First-principles data

When Mg₂CdO₃ (P3̄m1, trigonal) is calculated with HSE06 hybrid DFT, the calculated direct band gap is 3.803 eV.
We ran DD-PBE0 on BiSF (P6₃mc, hexagonal) and found that its calculated direct band gap is 2.804 eV.
We ran r²SCAN+SOC on B₅N₃PAs (Imm2, orthorhombic) (under +2.25% shear between [001] and [100]) and found that its calculated direct band gap is 0.704 eV.
When Al4NP3 (R3m) is calculated with HSE06 hybrid DFT, the calculated direct band gap is 1.203 eV, the hole effective mass (harmonic mean over directions) is 0.389 m₀, the Voigt–Reuss–Hill shear modulus is 48.06 GPa, the Young's modulus (Voigt–Reuss–Hill average) is 124.7 GPa, the second-order elastic constant C11 is 159.8 GPa and the second-order elastic constant C12 is 75.38 GPa.